Computed values

1. 2H-WS2 [P63/mmc], Ti on W's site, 2H polytype, at the measured lattice, charge -2, atom: S with 1 Ti at 2.40 Å and 2 W at 2.40 Å, 2.4 Å from the defect: HSE06 ΔSCF on r²SCAN geometries (remark: such values missed their lab check, which had only other elements) S 2p binding energy shift with respect to the pristine bulk -1.52 eV
2. low quartz (silicon(IV) oxide), P(Si)–S(O) pair, charge -1, atom: S with 1 Si at 2.01 Å, part of the defect: r²SCAN ΔSCF (remark: such values missed their lab check, which had only other elements) S 2p core-level binding energy shift relative to substitutional S on the O site in charge state 0 -3.04 eV, S 2p BE shift due to initial-state effects, relative to the S-on-O defect at q = 0 -2.64 eV, final-state contribution to the S 2p core-level shift relative to S on the O site in charge state 0 -0.40 eV
3. 2H-MoS2 [P63/mmc], W on Mo's site, 2H polytype, at the measured lattice, charge 0, atom: S with 1 W at 2.40 Å and 2 Mo at 2.41 Å, 2.4 Å from the defect: PBEsol ΔSCF on r²SCAN geometries (remark: such values missed their lab check, which had only other elements) S 2p binding energy shift with respect to the pristine bulk 0.05 eV